First-principles data

Be₂Hf (11-20) in P6/mmm, #191, 7.5 Å film by LDA => E_vac − EF 4.44 eV
YScZnIn in F-43m, (110) surface, 10.0 Å film by LDA => E_vac − EF 4.02 eV
PtPd3Bi8 in R-3, (0001) surface, 3.9 Å film by optB88-vdW (remark: doubtful) => E_vac − EF 4.09 eV
RuRhNi₂ (100) in I-4m2, #119, 5.4 Å film by r2SCAN => E_vac − EF 4.94 eV